{"compound": "bixbyite In2O3", "space_group": "Ia-3", "system": "Zn on In's site next to Zr on In's site, charge +1, spin 1/2, on the In site with 6 O at a mean 2.19 Å and the In site with 6 O at a mean 2.19 Å, about C1 symmetry, nucleus: In with 6 O at 2.15 to 2.19 Å, 2.17 Å from the atom with the most spin", "method": "HSE", "¹¹⁵In nuclear quadrupole coupling constant [MHz]": -110, "quadrupolar asymmetry parameter ηQ": 0.02, "N↑ − N↓ in the atom's Voronoi cell [electrons]": -0.009, "integrated s spin density inside the atomic PAW sphere [electrons]": -0.005, "local p-channel spin population (PAW-sphere projection) [electrons]": -0.007, "d-projected spin magnetization within the atom's PAW sphere [electrons]": -0.001}
{"compound": "m-hafnium dioxide", "system": "(Cu_{i}–In_{Hf}) defect complex, charge +1, spin 1/2, about C1 symmetry, nucleus: In with 7 O at 2.11 to 2.38 Å and 1 Cu at 2.51 Å, part of the defect, 2.51 Å from the atom with the most spin", "method": "DD-PBE0 on HSE06 geometries", "¹¹⁵In nuclear quadrupole coupling constant [MHz]": -110, "N↑ − N↓ in the atom's Voronoi cell [electrons]": -0.003}
{"compound": "β-gallia", "space_group": "C2/m", "system": "(Zn_{Ga}–In_{Ga}) defect complex, charge 0, spin 1/2, on the Ga site with 4 O at a mean 1.84 Å and the Ga site with 6 O at a mean 2.00 Å, about Cs symmetry, nucleus: In with 6 O at 2.07 to 2.20 Å, part of the defect, 3.7 Å from the atom with the most spin", "method": "r2SCAN on HSE06 geometries", "¹¹⁵In nuclear quadrupole coupling constant [MHz]": 116, "N↑ − N↓ in the atom's Voronoi cell [electrons]": 0.000}
{"compound": "IGZO", "space_group": "P2/m", "system": "(Zn_{Ga}–Hf_{In}) defect complex, Ga and Zn ordered in rows, charge +1, spin 1/2, on the In site with 6 O at a mean 2.19 Å, about Cs symmetry, nucleus: In with 6 O at 2.15 to 2.25 Å, 3.14 Å from the atom with the most spin", "method": "HSE", "¹¹⁵In nuclear quadrupole coupling constant [MHz]": 188, "quadrupolar asymmetry parameter ηQ": 0.49, "N↑ − N↓ in the atom's Voronoi cell [electrons]": -0.002, "integrated s spin density inside the atomic PAW sphere [electrons]": -0.001, "local p-channel spin population (PAW-sphere projection) [electrons]": -0.001}